According to r²SCAN+D3(BJ)-ATM, CaPt3B [P4mm] (on the lattice of LaPt3B) has a near-Fermi-level density of states (DOS, window half-width ≈ 0.2 eV) of 0.343 states/eV per atom.
At the PBEsol level, ZrCoZn [Imma] shows a near-Fermi-level density of states (DOS, window half-width ≈ 0.2 eV) of 1.097 states/eV per atom, a polycrystalline shear modulus in the Voigt-Reuss-Hill approximation of 69.33 GPa, a Hill Young's modulus E$_H$ of 181.3 GPa, a Poisson's ratio ν$_H$ in the Hill approximation of 0.307, a speed of sound (longitudinal, polycrystalline) of 5.499 km/s and a v$_t$ (polycrystal) of 2.899 km/s.
According to PBEsol, InTi$_2$C MAX phase (-1.5% uniaxial strain along [0001]) has a near-Fermi-level density of states (DOS, window half-width ≈ 0.2 eV) of 0.305 states/eV per atom, a strain energy per atom of 2.629 meV/atom and a uniaxial stress (tension positive) of -3.801 GPa.
At the PBEsol level, NiSn$_3$N [Cmcm] shows a near-Fermi-level density of states (DOS, window half-width ≈ 0.2 eV) of 0.372 states/eV per atom, a polycrystalline shear modulus in the Voigt-Reuss-Hill approximation of 37.85 GPa, a Hill Young's modulus E$_H$ of 101.1 GPa, a Poisson's ratio ν$_H$ in the Hill approximation of 0.336, a speed of sound (longitudinal, polycrystalline) of 4.286 km/s and a v$_t$ (polycrystal) of 2.129 km/s.
According to N12, MoSbBi [I4/mmm] (+1.5% biaxial strain in the (001) plane) (remark: doubtful) has a near-Fermi-level density of states (DOS, window half-width ≈ 0.2 eV) of 0.583 states/eV per atom.
At the HSE06 level, MoHfSi$_2$C$_4$ [P3m1] shows a near-Fermi-level density of states (DOS, window half-width ≈ 0.2 eV) of 0.196 states/eV per atom, a polycrystalline shear modulus in the Voigt-Reuss-Hill approximation of 35.65 GPa, a Hill Young's modulus E$_H$ of 101.0 GPa, an elastic stiffness constant C$_{11}$ of 327.7 GPa, an elastic stiffness constant C$_{12}$ of 116.3 GPa and an elastic stiffness constant C$_{13}$ of 131.1 GPa.
At the AM05 level, Sc$_2$SiTe [R-3m] (+1% biaxial strain in the (10-10) plane) shows a near-Fermi-level density of states (DOS, window half-width ≈ 0.2 eV) of 0.224 states/eV per atom, a mean carrier speed at the Fermi energy of 5.514 10⁵ m/s, a strain energy per atom of 1.775 meV/atom and an average of the two in-plane principal stresses (tension taken as positive) of 1.161 GPa.
At the PBEsol level, TiNiCo4 [F-43m] shows a near-Fermi-level density of states (DOS, window half-width ≈ 0.2 eV) of 1.556 states/eV per atom, a spin polarization P close to the Fermi level of -69.93 %, a polycrystalline shear modulus in the Voigt-Reuss-Hill approximation of 86.35 GPa, a Hill Young's modulus E$_H$ of 226.4 GPa, an elastic stiffness constant C$_{11}$ of 299.7 GPa and an elastic stiffness constant C$_{12}$ of 149.4 GPa.
According to r2SCAN, Ti$_4$N$_2$AsSb [P-6m2] has a near-Fermi-level density of states (DOS, window half-width ≈ 0.2 eV) of 0.499 states/eV per atom.
According to optB88-vdW, MnCoRhSn [Pmmm] has a near-Fermi-level density of states (DOS, window half-width ≈ 0.2 eV) of 0.430 states/eV per atom, a mean carrier speed at the Fermi energy of 2.916 10⁵ m/s, a spin polarization P close to the Fermi level of 22.77 % and a largest atomic spin magnetic moment of 3.454 μB.
At the PBEsol level, Pt$_3$LaB [P4mm] shows a near-Fermi-level density of states (DOS, window half-width ≈ 0.2 eV) of 0.132 states/eV per atom, a polycrystalline shear modulus in the Voigt-Reuss-Hill approximation of 67.53 GPa, a Hill Young's modulus E$_H$ of 180.8 GPa, an elastic stiffness constant C$_{11}$ of 262.6 GPa, an elastic stiffness constant C$_{12}$ of 157.9 GPa and an elastic stiffness constant C$_{13}$ of 141.7 GPa.
According to OFR2, SnAgSc [F-43m] has a near-Fermi-level density of states (DOS, window half-width ≈ 0.2 eV) of 0.126 states/eV per atom.
According to LDA, Ga$_2$CoRu [P4/mmm] (on the lattice of RuPtGa2) has a near-Fermi-level density of states (DOS, window half-width ≈ 0.2 eV) of 0.710 states/eV per atom, a mean carrier speed at the Fermi energy of 3.364 10⁵ m/s, a spin polarization P close to the Fermi level of -29.50 % and a largest atomic spin magnetic moment of 0.304 μB.
According to optB88-vdW, NbBSe [R-3m] (+0.75% uniaxial strain along [1-100]) has a near-Fermi-level density of states (DOS, window half-width ≈ 0.2 eV) of 0.231 states/eV per atom.
At the MS-B86bl level, Cu$_4$CaP$_2$ [R-3m] shows a near-Fermi-level density of states (DOS, window half-width ≈ 0.2 eV) of 0.203 states/eV per atom.
At the HSEsol level, VZrTi$_2$Ge$_2$ [P-4m2] (-1.5% biaxial strain in the (001) plane, other dimensions held) shows a near-Fermi-level density of states (DOS, window half-width ≈ 0.2 eV) of 0.651 states/eV per atom.